Eu₂ReTc₃ [#194] by PBE+U → lattice constant a 5.563 Å, lattice constant c 8.623 Å
La2Sc4Sb2S [Cm] by DFT (PBEsol) → density of states within about 0.2 eV of the Fermi level 1.002 states/eV per atom